Calculated properties

Crystal & Case & Theory & Remark & Mean θ$_{tilt}$ (tail axis to surface normal) [°] \\
\hline
bare rutile SnO2(110) & ordered monolayer of the thiol C11H24OS (R-SH → RS* + H*, R = 11-hydroxyundecyl, H* on a surface anion), 3.11 molecules per nm², 2 per cell & rev-vdW-DF2 & this kind of calculation missed its lab check; sensitive to the slab's thickness; such tilts were far too large & 59.5 \\
4H-SiC(0001):OH, with a 1:1 ratio of OH to top-layer Si atoms & ordered monolayer of the silanetriol C4H12O3Si (O-H* + R-Si(OH)3 → O-Si(OH)2R* + H2O, R = butyl), Γ = 4.88 molecules nm⁻², 2/cell & rev-vdW-DF2 & this kind of calculation missed its lab check; on the hexagonally stacked one of this polytype's two terraces; such tilts were far too large; the silanes aren't cross-linked & 11.5 \\
bare NiAl(110) surface & ordered monolayer of the carboxylic acid C13H10O2 (R-COOH → RCOO* + ½ H2, R = biphenyl-4-yl), Γ = 3.46 molecules nm⁻², 2/cell & rev-vdW-DF2 & this kind of calculation missed its lab check; such tilts were far too large & 29 \\
(111) face of bare iridium & ordered monolayer of the thiol C11H25NS (R-SH → RS* + ½ H2, R = 11-aminoundecyl), Γ = 4.49 molecules nm⁻², 2/cell & rev-vdW-DF2 & this kind of calculation missed its lab check; such tilts were far too large & 39 \\
uncoated beta-Ga$_2$O$_3$(010) & ordered monolayer of the amine C8H19N (R-NH2 → RNH2*, R = octyl), Γ = 4.37 molecules nm⁻², 3/cell & rev-vdW-DF2 & this kind of calculation missed its lab check; such tilts were far too large; includes a rearrangement of the surface & 37.3 \\
bare AlN(10$\bar{1}$0) surface & ordered monolayer of the carboxylic acid C12H24O3 (R-COOH → RCOO* + H*, R = 11-hydroxyundecyl, H* on a surface anion), Γ = 4.32 molecules nm⁻², 2/cell & rev-vdW-DF2 & this kind of calculation missed its lab check; such tilts were far too large & 39.5 \\
clean hexagonal La$_2$O$_3$(0001) & ordered monolayer of the thiol C8H18S (R-SH → RS* + H*, R = octyl, H* on a surface anion), Γ = 3.74 molecules nm⁻², 2/cell & rev-vdW-DF2 & this kind of calculation missed its lab check; such tilts were far too large; includes a rearrangement of the surface & 47 \\
bare RuAl(110) surface & ordered monolayer of the alcohol C8H18O (R-OH → RO* + ½ H2, R = octyl), Γ = 3.19 molecules nm⁻², 2/cell & rev-vdW-DF2 & this kind of calculation missed its lab check; r2SCAN+rVV10's magnetism here may be an artefact; such tilts were far too large & 58 \\
(110) face of bare tantalum & ordered monolayer of the thiol C18H38S (R-SH → RS* + ½ H2, R = octadecyl), Γ = 3.72 molecules nm⁻², 2/cell & rev-vdW-DF2 & this kind of calculation missed its lab check; such tilts were far too large & 49.5 \\
clean ($\bar{1}$11) surface of monoclinic HfO$_2$ & ordered monolayer of the phosphonic acid C6H2F5O3P (R-PO(OH)2 → RPO3H* + H*, R = pentafluorophenyl, H* on a surface anion), Γ = 3.44 molecules nm⁻², 3/cell & rev-vdW-DF2 & this kind of calculation missed its lab check; such tilts were far too large & 24.3 \\
bare Ag(111) & ordered monolayer of the carboxylic acid C8H8O2 (R-COOH → RCOO* + ½ H2, R = benzyl), 4.63 molecules per nm², 2 per cell & rev-vdW-DF2 & this kind of calculation missed its lab check; such tilts were far too large & 30 \\
wurtzite ZnO, clean (10$\bar{1}$0) surface & ordered monolayer of the thiol C12H10S (R-SH → RS* + H*, R = biphenyl-4-yl, H* on a surface anion), Γ = 2.39 molecules nm⁻², 2/cell & rev-vdW-DF2 & this kind of calculation missed its lab check; such tilts were far too large & 65 \\
(0001) face of bare titanium & ordered monolayer of the carboxylic acid C9H18O2 (R-COOH → RCOO* + ½ H2, R = octyl), Γ = 5.39 molecules nm⁻², 2/cell & rev-vdW-DF2 & this kind of calculation missed its lab check; r2SCAN+rVV10's magnetism here may be an artefact; such tilts were far too large; a carboxylate has bent over, and binds through its carbon too; without spin, though the layer may be magnetic & 29 \\
bare tetragonal W2N(001), of the β-Mo2N type & ordered monolayer of the thiol C12H26S (R-SH → RS* + ½ H2, R = dodecyl), 3.64 molecules per nm², 2 per cell & rev-vdW-DF2 & this kind of calculation missed its lab check; such tilts were far too large & 52.5 \\
bare (101) surface of anatase TiO$_2$ & ordered monolayer of the sulfonic acid C10H5F17O3S (R-SO3H → RSO3* + H*, R = 1H,1H,2H,2H-perfluorodecyl, H* on a surface anion), Γ = 2.07 molecules nm⁻², 2/cell & rev-vdW-DF2 & this kind of calculation missed its lab check; such tilts were far too large & 57.5 \\
bare RuO$_2$(110) surface & ordered monolayer of the alcohol C12H26O (R-OH → RO* + H*, R = dodecyl, H* on a surface anion), Γ = 5.1 molecules nm⁻², 2/cell & rev-vdW-DF2 & this kind of calculation missed its lab check; r2SCAN+rVV10's magnetism here may be an artefact; such tilts were far too large; protons moved, so the layer isn't quite the equation's product; without spin, though the layer may be magnetic & 15 \\